Q: What does HISS give for V_O–S complex near the a-SiO2/a-InGaZnO4 interface (z = 0.3 Å into amorphous SiO2, with z = 0 at interface 1) (remark: one site in one model; the passivant doesn't stay bonded at the defect; includes a wider rearrangement of the stack; its depth differs with its charge; the same calculation in HSE06 missed its lab check)?
A: The transition level above valence band of amorphous InGaZnO4 (+4/+2) is 1.68 eV.

Q: What does r2SCAN give for an O vacancy with added NH near the interface of amorphous Al2O3 on amorphous InGaZnO4 (0.2 Å into the amorphous InGaZnO4 from interface 1) (remark: one site in one model; a metastable level in HSE06; the glass itself may hold the carrier; the passivant doesn't stay bonded at the defect; includes a wider rearrangement of the stack; an unsure charge correction; the same calculation in HSE06 missed its lab check)?
A: The transition level above valence band of amorphous InGaZnO4 (+5/+4) is 1.03 eV.